Computed values

Q: What does optB86b-vdW give for a 3-layer MoS2 slab with the stacking sequence AbA BcB CbC (site order: bottom to top, uppercase = anion) (remark: not checked against measurements; this method probably binds layers somewhat too strongly)?
A: The Eb per interface is 25.24 meV Å⁻².